Calculated properties

When neutral antisite germanium on the nickel sublattice (site 4 of 5) in VNi14Ge (space group P4/mmm) (periodic cell with 32 atoms) is calculated with r2SCAN+rVV10 (remark: doubtful), the electronic DOS in a window of about ±0.4 eV centered on the Fermi energy is 0.936 states/eV per atom, the spin polarisation in the vicinity of the Fermi level is -55.27 %, the cell spin magnetic moment is 10.13 Bohr magnetons and the maximum local spin moment is 0.897 Bohr magnetons.
We ran PBEsol on titanium replacing lanthanum in rhombohedral LaAlO3 (space group R-3c) (1 out of 8) and found that its substitution energy is 4.42 eV.
When IrBiS (space group P213) is calculated with M06-HF, the calculated E_gap is 5.70 eV.
When a neutral vacant nickel site (site 3 of 3) in Ni5Zn4In (space group P4/mmm) (periodic cell with 40 atoms) is calculated with r2SCAN, the average displacement of first-nearest-neighbor atoms away from the defect site is -0.035 angstrom and the max. displacement of host atoms is 0.093 angstrom.